HfS$_{2}$ in No. 194 was studied in r2SCAN+D4, where its exfoliation energy equals 12.8 meV/Å².

Within PBE, AsRuTa in No. 216 is found to have a crystal density of 11.14 g cm⁻³, an energy relative to the most stable decomposition products of -27 meV atom⁻¹ and a cohesion energy of 6.37 eV atom⁻¹.

Within PBE, K4CdAs2 in R-3m is found to have a magnetic moment per atom of 0.00 μB per atom.

BaCeO$_{3}$ in No. 74 was studied in r2SCAN, where its ΔE$_{f}$ equals -3.43 eV atom⁻¹. As measured, BaCeO3 (perovskite, Pnma) has a formation enthalpy of -1688.6 kJ/mol (powder, 298 K, solution calorimetry).

Within r2SCAN, Fe₄CeB₄ in P4₂/n is found to have a magnetic moment per atom of 0.00 μB per atom.

Within PBE, Cr$_{3}$Fe$_{5}$Ge$_{3}$ in No. 156 is found to have a ΔE$_{f}$ of -0.02 eV atom⁻¹.

In$_{2}$Na in No. 74 was studied in r2SCAN, where its crystal density equals 5.13 g cm⁻³, its cohesion energy equals 2.20 eV atom⁻¹ and its DOS at the Fermi level equals 0.32 per eV per atom.

Br$_{3}$KMn in No. 62 was studied in r2SCAN+rVV10, where its magnetic moment per atom equals 0.00 μB per atom.

Within r2SCAN, CaSi$_{2}$Zn$_{2}$ in No. 139 is found to have a crystal density of 4.22 g cm⁻³, an energy relative to the most stable decomposition products of 9 meV atom⁻¹, a cohesion energy of 3.21 eV atom⁻¹ and a DOS at the Fermi level of 0.15 per eV per atom.

Within PBE, VP2O7 in P21 is found to have a maximum local magnetic moment of 0.79 Bohr magnetons, a J$_{s}$ of 0.09 T and an energy gain of the FM state over the most stable alternative spin configuration of 3 meV per magnetic atom.

Cs$_{2}$PdSe$_{4}$ in No. 12 was studied in an optimally tuned hybrid (PBE-based), where its optimally tuned α$_{SR}$ equals 29.9 % and its spread Ω of the Wannier function used in the optimal tuning equals 3.12 Å².

Within HSE06, AgBi2CuSe4 in Imma is found to have a calculated band-gap energy of 0.70 eV.

Within r2SCAN+rVV10, NaSbSe$_{2}$ in No. 91 is found to have a crystal density of 4.78 g cm⁻³ and a cohesion energy of 3.08 eV atom⁻¹. Measurements on NaSbSe2 (β, NaCl type, high-temperature modification, Fm-3m) find a density of 4.73 g/cm³ (X-ray density).

FeO$_{4}$Rb$_{2}$Ti in No. 70 was studied in r2SCAN+U, where its crystal density equals 3.51 g cm⁻³ and its energy relative to the most stable decomposition products equals 194 meV atom⁻¹.

Within r2SCAN, Ba$_{4}$Cu$_{2}$InO$_{10}$V in No. 42 is found to have a ΔE$_{f}$ of -2.27 eV atom⁻¹.

LiScSi$_{2}$Sr$_{2}$ in No. 26 was studied in r2SCAN, where its cell volume per atom equals 25.7 A^3/atom.

Within r2SCAN, AlBaH$_{5}$ in No. 33 is found to have a crystal density of 3.43 g cm⁻³, an energy relative to the most stable decomposition products of -42 meV atom⁻¹ and a cohesion energy of 2.91 eV atom⁻¹.

N$_{2}$Nb in No. 14 was studied in r2SCAN, where its cell volume per atom equals 9.6 A^3/atom.

Within r2SCAN0, Be$_{4}$F$_{9}$K in No. 188 is found to have a magnetic moment per atom of 0.00 μB per atom.

Within r2SCAN, DyLi$_{5}$S$_{4}$ in No. 166 (remark: 4f levels left out) is found to have a calculated band-gap energy of 3.36 eV.

Within r2SCAN, MnFe4Al8 in I4/mmm is found to have a magnetic moment per atom of 0.82 μB per atom.

Br$_{3}$KSn in No. 161 was studied in HSE06, where its calculated smallest direct gap equals 2.70 eV.

AgIP$_{4}$ in No. 2 was studied in r2SCAN, where its magnetic moment per atom equals 0.00 μB per atom.

MnAl2Te4 in I-42m was studied in r2SCAN, where its magnetic moment per atom equals 0.00 μB per atom.